* Sc2AsPO8 (No. 119), +3% uniaxial strain along [100]: HSE calculated lowest direct band-gap energy E_dir 5.731 eV
* AgNO3 (No. 167), on the lattice of NaNO3: HSE06@PBE calculated lowest direct band-gap energy E_dir 3.226 eV
* Ru2CoNi2Si10 (R3m): MACE-MPA-0 (machine-learned potential) (remark: without LO-TO splitting) highest Γ-point phonon frequency 354 cm^-1
* PbSnO2 (No. 99): PBE+D3 lowest zone-center optical phonon frequency (negative if imaginary) 94.72 cm^-1
* MgMn2Se4 (Fd-3m): SevenNet-0 (machine-learned potential) lowest zone-center optical phonon frequency (negative if imaginary) 50.96 cm^-1
* HfMoCSi (No. 160): r²SCAN volumetric mass density 9.178 g/cm3, average nearest-neighbor distance 2.292 Å, lattice parameter a 3.234 Å, unit-cell edge length c 18.85 Å, ⟨dNN⟩ (Hf site, 3-fold coordination) 2.237 Å
* Li2Pd (P6/mmm): GGA-PBEsol lowest zone-center optical phonon frequency (negative if imaginary) -111.3 cm^-1
* MnSnO3 (R3c): PET-OMat-S (machine-learned potential) bulk elastic modulus 152 GPa [measured: MnSnO3 (perovskite, Pnma): bulk modulus 196 GPa (powder, isothermal, high-pressure phase, extrapolated to zero pressure, K' assumed 4, diamond anvil cell XRD)]
* TiMoN2 (No. 187), -1% biaxial strain in the (0001) plane: r²SCAN average volume per atom 10 A^3/atom
* Co5SbO12 (No. 12): LDA electronic DOS in a window of about ±0.4 eV centered on the Fermi energy 0.704 states/eV per atom, spin polarisation near the Fermi level -48.29 %, highest spin magnetic moment among all atomic sites 0.509 μB
* B2NP (No. 156): r²SCAN+D3(BJ)-ATM E_form 0.0 eV/atom
* NbMoCN (P3m1): MACE-MPA-0 (machine-learned potential) E_form -0.4 eV/atom
* wurtzite GaN (P63mc): GGA-PBEsol θD from the mean sound velocity 615.9 K [measured: Debye temperature 600 K (wurtzite)]
* anatase TiO2 (I41/amd), -1% biaxial strain in the (110) plane: Buckingham (force field) ΔE vs. the undeformed cell 1.454 meV per atom, average in-plane stress (tensile positive) -2.072 GPa
* ordered In0.5Ga0.5P0.75As0.25 (No. 160): r²SCAN harmonic average of the effective mass of holes over crystal directions 0.182 m0
* ordered Ba0.5Sr0.5Hf0.5Zr0.5O3 (No. 216): SevenNet-0+D3(BJ) (machine-learned potential) average volume per atom 15 A^3/atom